Simulation summary

Formula & Space group & Case & Theory & Result & measured \\
\hline
RbTlCl4 & I41/a & - & r²SCAN+rVV10 & density 3.76 g/cm³; energy above competing phases 16 meV/atom; cohesive energy 2.83 eV/atom & - \\
AsCl$_3$Sr$_3$ & Pm$\bar{3}$m, No. 221 & - & r2SCAN meta-GGA & density 3.27 g/cm³; energy above competing phases -45 meV/atom; cohesive energy 4.09 eV/atom & - \\
MnPRu$_2$ & Fm$\bar{3}$m, No. 225 & - & r2SCAN meta-GGA & density 9.47 g/cm³; energy above competing phases 158 meV/atom; cohesive energy 5.14 eV/atom; states at Fermi level 0.59 per eV per atom & - \\
MgN$_2$Sn & Pmc2$_1$, No. 26 & - & r2SCAN meta-GGA & density 5.12 g/cm³; energy above competing phases -106 meV/atom; cohesive energy 4.13 eV/atom & - \\
MnO$_4$Rb$_3$ & P2$_1$/m, No. 11 & - & DFT (PBE) & density 3.73 g/cm³; cohesive energy 4.04 eV/atom & - \\
Ti2NiAl5Si2 & I4/mmm & no spin & r2SCAN meta-GGA & density 4.02 g/cm³; cohesive energy 4.58 eV/atom; states at Fermi level 0.28 per eV per atom & - \\
Br$_{12}$Mn$_3$W$_2$ & P3, No. 143 & - & r²SCAN+U+rVV10 & density 5.20 g/cm³; energy above competing phases 55 meV/atom & - \\
KOH·H2O & Cm & - & r²SCAN+rVV10 & density 2.00 g/cm³; energy above competing phases 6 meV/atom; cohesive energy 3.60 eV/atom & - \\
O$_3$Pd$_2$ & R$\bar{3}$c, No. 167 & - & r2SCAN meta-GGA & density 7.63 g/cm³; energy above competing phases 140 meV/atom; cohesive energy 3.71 eV/atom; states at Fermi level 0.65 per eV per atom & - \\
CuNiF5 & C2 & - & r²SCAN+U & density 4.73 g/cm³ & - \\
HgPu$_2$Ru & P4/mmm, No. 123 & - & DFT (PBE) & density 14.53 g/cm³; energy above competing phases -10 meV/atom; cohesive energy 3.59 eV/atom; states at Fermi level 2.49 per eV per atom & - \\
MnNi$_2$Si & I4/mmm, No. 139 & - & r2SCAN meta-GGA & density 7.31 g/cm³; energy above competing phases 70 meV/atom; cohesive energy 4.74 eV/atom; states at Fermi level 0.54 per eV per atom & - \\
Rh$_2$SnY$_2$ & P4/mbm, No. 127 & - & DFT (PBE) & density 7.83 g/cm³; energy above competing phases 72 meV/atom; cohesive energy 5.40 eV/atom; states at Fermi level 0.85 per eV per atom & - \\
CaZnPb & P63/mmc & - & r2SCAN meta-GGA & density 6.62 g/cm³; energy above competing phases 45 meV/atom; cohesive energy 2.57 eV/atom; states at Fermi level 0.08 per eV per atom & - \\
tetragonal F$_6$KSb & P4$_2$/mcm, No. 132 & - & DFT (PBE) & density 3.14 g/cm³; energy above competing phases 7 meV/atom; cohesive energy 3.86 eV/atom & F6KSb (cubic, Ia-3): density 3.457 g/cm³ \\
As$_3$Cd$_3$Ce & P6$_3$/mmc, No. 194 & - & r2SCAN meta-GGA & density 6.36 g/cm³; energy above competing phases 5 meV/atom; cohesive energy 2.91 eV/atom & - \\
As$_2$Be$_3$ & P4$_2$/nmc, No. 137 & - & r²SCAN+rVV10 & density 3.99 g/cm³; energy above competing phases -28 meV/atom; cohesive energy 3.73 eV/atom & - \\
KNbO3 & P4mm & - & r²SCAN+rVV10 & density 4.66 g/cm³; cohesive energy 6.08 eV/atom & KNbO3 (distorted perovskite, Amm2): density 4.62 g/cm³ \\
Ni3S2 & R32 & - & r2SCAN meta-GGA & density 6.07 g/cm³; energy above competing phases -43 meV/atom; cohesive energy 4.41 eV/atom; states at Fermi level 0.40 per eV per atom & density 5.87 g/cm³ (hexagonal, 298 K), cohesive energy 4.3 eV per atom \\
Hg$_2$InTe$_4$Tl & I$\bar{4}$2m, No. 121 & - & DFT (PBE) & density 6.27 g/cm³; energy above competing phases 85 meV/atom; cohesive energy 1.98 eV/atom; states at Fermi level 0.11 per eV per atom & - \\
CoCsO$_2$ & Cmce, No. 64 & - & r²SCAN+rVV10 & density 5.05 g/cm³; energy above competing phases -1 meV/atom; cohesive energy 4.36 eV/atom & - \\
Hg2NiWO6 & P312 & - & r²SCAN+U & density 8.53 g/cm³; energy above competing phases 297 meV/atom & - \\
Ag$_3$Li$_2$Ti & P4/nmm, No. 129 & - & r2SCAN meta-GGA & density 6.17 g/cm³; cohesive energy 2.82 eV/atom; states at Fermi level 0.352 per eV per atom & - \\
Se & R$\bar{3}$, No. 148 & - & DFT (PBE) & density 4.68 g/cm³; energy above competing phases 210 meV/atom; cohesive energy 2.42 eV/atom; states at Fermi level 0.37 per eV per atom & Se (P3121): cohesive energy 54.3 kcal/mol; Se (phase not stated): density 4.79 g/cm³ (at STP) \\
NiPTa$_4$ & I422, No. 97 & - & r2SCAN meta-GGA & density 14.62 g/cm³; cohesive energy 7.27 eV/atom; states at Fermi level 0.50 per eV per atom & - \\
AuBiIn$_3$ & R3m, No. 160 & - & r2SCAN meta-GGA & density 8.27 g/cm³; cohesive energy 2.69 eV/atom; states at Fermi level 0.344 per eV per atom & - \\
LaOsTcO6 & P-31c & - & r2SCAN meta-GGA & density 7.05 g/cm³; energy above competing phases 15 meV/atom; cohesive energy 6.01 eV/atom & - \\
Li5Co3O8 & F222 & - & r²SCAN+U & density 4.47 g/cm³; energy above competing phases 39 meV/atom & - \\
NaOH·3H2O & Pc & - & r2SCAN meta-GGA & density 1.71 g/cm³; energy above competing phases 26 meV/atom; cohesive energy 3.54 eV/atom & - \\
C6H4O4S2 & P1 & - & r²SCAN+D4 & density 1.76 g/cm³; energy above competing phases 190 meV/atom & - \\
La5Pt3 & I4/mcm & - & DFT (PBE) & density 9.50 g/cm³; energy above competing phases 64 meV/atom; cohesive energy 5.58 eV/atom; states at Fermi level 1.24 per eV per atom & - \\
La2Ti3O9 & Cmmm & - & r2SCAN meta-GGA & density 5.35 g/cm³; energy above competing phases 39 meV/atom; cohesive energy 6.93 eV/atom & - \\